First-principles data

When fcc Cu(100) with a p(1×1) H overlayer at 1 ML coverage (smallest surface unit cell) is calculated with DFT (r2SCAN) (remark: not checked against measurements; the layer's order was imposed; the layer has no moiré or disorder to scatter from), the probability of electron reflection into another band is 0.00. We ran transition-state theory with Eckart tunneling on ωB97M-V//ωB97X-D3(BJ) on the gas-phase abstraction GaF3 + CH3 → GaF2 + CH3F and found that its high-pressure-limit log₁₀(reaction efficiency per collision) at 100 °C is -18.6, its high-pressure-limit log₁₀(reaction efficiency per collision) at 200 °C is -15.3, its high-pressure-limit log₁₀(reaction efficiency per collision) at 300 °C is -13.2 and its high-pressure-limit log₁₀(reaction efficiency per collision) at 400 °C is -11.6. When (cyclopentadienyl)tris(dimethylamido)hafnium adsorbed on a full inhibitor layer of acetylacetone (enol) (bound by Hacac + NH2* → C5H7O2* + NH3; 3.4 per nm²) on a-Si₃N₄ with 4.3 NH₂/nm² and 4.3 NH/nm² (lateral cell area: 1.16 nm²) is calculated with HSE06-D3(BJ)//r2SCAN+rVV10 (remark: not checked against measurements; one patch of a glass that a learned potential made; the slab has a lower form), the molecular adsorption energy (negative if bound) is -0.61 eV. When an O atom (neighbours Ga at 1.84 Å (which has 4 O), Ga at 1.91 Å (5 O), Zn at 2.02 Å (5 O)) in amorphous InGaZnO4 (cooled at 270 K/ps) (defect-free, quenched sample 5) is calculated with LAK ΔSCF on r2SCAN geometries (remark: not checked against measurements; a learned potential made the glass), the O 1s BE shift vs. mean O BE of the defect-free film is -0.42 eV. We ran PBEsol ΔSCF on r2SCAN+rVV10 geometries on an N atom (in C9H24HfN3; bonded to 2 C and Hf; accepting an H bond from O) of the adsorbed product of the step O-H* + Hf(NEtMe)4 → O-Hf(NEtMe)3* + HNEtMe on OH-terminated bixbyite In₂O₃(111) with a bridging OH density of 3.4 nm⁻² (areal coverage of 0.56 per square nanometer) (remark: its lab check passed, but had no case like this; the product may have lower forms; less sure, as electrons probably drifted into a level that the hole pulls down) and found that its nitrogen 1s ionisation energy referred to the adsorbate-free surface's vacuum level after calibration against a single measured line is 402.16 eV. We ran detailed balance with unit sticking on rev-vdW-DF2 on HF adsorbed on the Si-terminated Mo₃Si(110) surface (remark: this method missed its lab check on binding energies) and found that its log10(k_des/s⁻¹) at 200 °C is 11.7, its log10(k_des/s⁻¹) at 300 °C is 12.1 and its log10(k_des/s⁻¹) at 400 °C is 12.3. We ran r2SCAN+rVV10 on a neutral Si atom on Ga's site in clean Ga-adatom GaN(000-1)-(2×2) surface (1.05 nm² slab cell) (remark: this method missed its lab check; the polar slab has an unscreened field; the reference has a trapped carrier, so it depends on that one's depth) and found that its segregation energy from the sixth atomic layer to an adatom's place (negative if favourable) is 1.42 eV, its segregation energy from the 6th to the 2nd atomic layer, negative if favorable is -0.84 eV and its segregation energy from the sixth to the fourth atomic layer, negative if favourable is -0.12 eV. When the reaction Si-C + H2O → Si-OH + H-C of one molecule with one Si-C bond in hydrogenated amorphous silicon carbon nitride (SiCN:H) with 21 at.% H (model composition Si₄₆N₃₂C₂₆H₂₈) (at one 1.92 Å bond picked as typical, with the attacked Si bonded to 1 H, 1 N and 2 C, and the leaving C to 4 Si at angles of 97°, 111° and 119° to the bond) is calculated with transition-state theory on r2SCAN+rVV10 (remark: not checked against measurements; the glass is a bond-switching model; no tunnelling or back reaction), the common logarithm of the preexponential factor A in s⁻¹ (T = 25 °C, zero-point contribution included) is 14.5, the common logarithm of the preexponential factor A in s⁻¹ (T = 400 °C, zero-point contribution included) is 13.7 and the common logarithm of the preexponential factor A in s⁻¹ (T = 900 °C, zero-point contribution included) is 13.4.